Ba1 P2 Sn2 (space group No. 166) / Boltzmann equation in the hybrid HSE06+D3 (remark: without scattering by electrons) / anisotropy factor κ_lat(max)/κ_lat(min) at T = 300 K from the BTE with the HSE06 hybrid functional 1.24 / HSE06 Boltzmann-transport lattice thermal conductivity κl along the poorest-conducting direction at 300 K 8.22 W/(m·K) / average lattice thermal conductivity at 300 K (HSE06) 9.55 W/(m·K)
C2 N1 O2 Y6 (space group No. 12) / Boltzmann equation in the hybrid HSE06 (remark: without scattering by electrons; metallic, and in good metals electrons carry most of the heat; the lattice part leaves out scattering by electrons, so may be too high) / anisotropy factor κ_lat(max)/κ_lat(min) at T = 300 K from the BTE with the HSE06 hybrid functional 1.38 / HSE06 Boltzmann-transport lattice thermal conductivity κl along the poorest-conducting direction at 300 K 6.20 W/(m·K) / average lattice thermal conductivity at 300 K (HSE06) 7.65 W/(m·K)
beta′-LiNiPO4 / Boltzmann equation in the hybrid HSE06 (remark: without scattering by spins) / anisotropy factor κ_lat(max)/κ_lat(min) at T = 300 K from the BTE with the HSE06 hybrid functional 1.09 / HSE06 lattice thermal conductivity along the least conductive direction at 300 K 7.80 W/(m·K) / orientationally averaged κph at T = 300 K from the BTE with HSE06 force constants 8.20 W/(m·K)
CeNi(BO3)2 (space group R-3) / Boltzmann equation in the hybrid HSE06 (remark: without scattering by spins) / anisotropy factor κ_lat(max)/κ_lat(min) at T = 300 K from the BTE with the HSE06 hybrid functional 1.02 / HSE06 Boltzmann-transport lattice thermal conductivity κl along the poorest-conducting direction at 300 K 5.07 W/(m·K) / average lattice thermal conductivity at 300 K (HSE06) 5.15 W/(m·K)